Formula; Symmetry; Case; Functional; Remark; Surface energy γ [J m⁻²]
ZrMoN (110) surface; P4/nmm; film thickness 9.0 Å; GGA-PBEsol; -; 2.17
Li2AcBS4 (100) surface; I-42m; film thickness 12.6 Å; GGA-PBEsol; -; 0.74
ZrCoGa (10-10) surface; P-62m; film thickness 13.9 Å; PET-MAD-S 1.6 (machine-learned potential); -; 2.05
LaIrIn2 (010) surface; Cmcm; film thickness 15.3 Å; PET-OMat-S (machine-learned potential); -; 0.70
TlF (010) surface; Pmmn; film thickness 17.8 Å; MS1; doubtful: it includes the strain energy of another functional's geometry; 0.15
Mg3Pd (11-20) surface; P63/mmc; film thickness 6.9 Å; SCAN+rVV10; doubtful: it includes the strain energy of another functional's geometry; 1.08
TiRu3Al2 (010) surface; Cmmm; film thickness 6.3 Å; HSE; doubtful: it includes the strain energy of another functional's geometry; 2.32
Ga5Ge (010) surface; Cmmm; film thickness 6.0 Å; GGA-PBEsol; -; 0.67
LaPdAuAg (11-20) surface; R3m; film thickness 6.9 Å; GGA-PBEsol; -; 1.10
V4Al5 (001) surface; I4/mmm; film thickness 5.3 Å; GGA-PBEsol; -; 1.93
In3Se; R-3m; (10-10) surface, 4.5 Å film; GGA-PBEsol; -; 0.42
LaPtPdGa2 (100) surface; P4/nmm; film thickness 8.6 Å; GGA-PBEsol; -; 1.25
Na2Li2SrP2; R-3m; (11-20) surface, 6.6 Å film; SCAN+rVV10; doubtful: it includes the strain energy of another functional's geometry; 0.87
Nb3B4 (100) surface; Immm; film thickness 7.8 Å; HSE; doubtful: it includes the strain energy of another functional's geometry; 3.44
MoRhPt (110) surface; I4mm; film thickness 3.9 Å; HSE; doubtful: it includes the strain energy of another functional's geometry; 2.62
Ti4Rh5Al (110) surface; P4/mmm; film thickness 8.2 Å; HSE; doubtful: it includes the strain energy of another functional's geometry; 2.10
Ti5Sn (100) surface; Cmmm; film thickness 6.0 Å; GGA-PBEsol; -; 1.85
AgCu8 (10-11) surface; R-3; film thickness 11.3 Å; HSE; doubtful: it includes the strain energy of another functional's geometry; 1.51
Ba2Pt3Zn6 (10-10) surface; P-62m; film thickness 6.8 Å; HSE; doubtful: it includes the strain energy of another functional's geometry; 0.65
YIr2B2; Fddd; (010) surface, 4.6 Å film; LDA; doubtful: it includes the strain energy of another functional's geometry; 2.38
Ti3Fe2Al (101) surface; P4/mmm; film thickness 8.3 Å; r²SCAN; -; 2.45
InTe; I4/mcm; (101) surface, 5.4 Å film; MS2; doubtful: it includes the strain energy of another functional's geometry; 0.20
BaCaZn (010) surface; C2/m; film thickness 4.4 Å; GGA-PBEsol; -; 0.51
Ti3Co2Al (110) surface; P4/mmm; film thickness 4.0 Å; GGA-PBEsol; -; 1.94